- příbramite (copper antimony diselenide): optB86b-vdW computed band gap 0.21 eV; vs lab value: band gap = 1.09 eV
- Gd6AcSc7O14 (R-3): DFT (r2SCAN) energy of formation -3.08 eV/atom
- (100) CuPt surface (Fd$\bar{3}$m): DFT (r2SCAN) surface energy 1.91 J/m2
- Cs2Rb2PdTe2Cl2 (Pbam): rev-vdW-DF2 computed band gap 0.69 eV
- WMnYNaO$_6$ (Pc): hybrid DFT (HSE06) largest atomic moment 4.16 μB, magnetisation 0.00 T, lead of parallel spins over the best other order -8 meV per magnetic atom
- (11$\bar{2}$1) MnNbSi surface (P$\bar{6}$2m): RPBE (remark: on the MnSi side of (11−21), next to Mn and Nb) energy of N2's fragments side by side in RPBE -3.19 eV
- NaGaTe2 (I4/mcm, No. 140): hybrid DFT (HSE06) computed least direct gap 1.04 eV, computed band gap with spin-orbit coupling 0.76 eV
- Ru$_2$AcGe$_2$ (I4/mmm), pair: Ge Ru: PET-MAD, in a cluster expansion on structures that the potential relaxed and DFT didn't (remark: or higher) disordering temperature by a learned potential's cluster expansion 4000 K, temperature of full disorder by a learned potential's cluster expansion 4000 K
- Sn$_5$PbPt$_3$ (P4/nmm): DFT (r2SCAN) net moment 0.00 μB/atom
- ordered Mg$_{0.8}$Zn$_{0.2}$O (Immm): HSE06 with spin-orbit coupling where it matters, at 300 K density-of-states mass of the electrons in HSE06 0.35 mₑ
- W$_3$HgBi$_4$O$_{16}$ (Cc): DFT (r2SCAN) net moment 0.00 μB/atom
- MgCa$_2$N$_2$ (Cmc2$_1$): hybrid DFT (HSE06) computed band gap 2.54 eV
- Ta$_3$Zr$_2$YC$_6$ (C2/m): DFT (r2SCAN) volume 12.3 Å³/atom
- BiGa$_{12}$As$_{11}$ (P3m1): DFT (r2SCAN) electronic permittivity by r2SCAN 12.87
- Hf2Ge8TaMoF32 (P-1): r²SCAN+rVV10 bulk modulus 23 GPa
- TmLaP$_2$S$_2$ (Pnma): hybrid DFT (HSE06) (remark: 4f levels left out) computed least direct gap 1.06 eV, computed band gap with spin-orbit coupling 0.78 eV